DFT results

Q: What does HSE06 on r²SCAN geometries give for an In atom (neighbours O at 2.08, 2.09, 2.11, 2.17 and 2.28 Å; H at 2.02 Å; nearest metal Ga at 2.99 Å; 2.02 Å from the defect) at an O vacancy holding two H (charge +1; as two H on metals; the missing O was bonded to 3 In and 1 Zn; nearest metals Zn at 1.7 Å, In at 2.3 Å, In at 2.3 Å, In at 2.5 Å and Zn at 3.0 Å) in amorphous InGaZnO₄ (a-InGaZnO₄) (remark: a learned potential made the glass; the structure isn't a minimum in HSE06; this method's Ga and In couplings were 30 to 70% too small in two measured radicals; the isotropic part lacks core polarization; this form is never the stable one in HSE06)?
A: The isotropic ¹¹⁵In hyperfine coupling is -139 MHz, the principal ¹¹⁵In hyperfine value (smallest in size) is -111 MHz, the principal ¹¹⁵In hyperfine value (middle in size) is -150 MHz and the principal ¹¹⁵In hyperfine value (largest in size) is -154 MHz.